Simulation summary

We ran HSE06 on r2SCAN geometries on interstitial La at the 30° Shockley partial in Si (Fd-3m) (Burgers vector 1/6⟨112⟩, line along ⟨110⟩, glide plane (111), core structure: glide set, with its core atoms paired along the line, one defect per 15.4 Å of line) (remark: the same calculation in r2SCAN missed its lab check) and found that its binding energy to the dislocation (positive = attractive) at a Fermi level 0.16 eV above the VBM is 3.95 eV and its binding energy to the dislocation (positive = attractive) at a Fermi level 1.11 eV above the VBM is 2.95 eV.